* Rh2BiSbS2 (P21), 4 + 4 superlattice: HSE06 mean distance from Sb to its 4 nearest neighbours 2.567 Å, mean distance from Bi to its 4 nearest neighbours 2.630 Å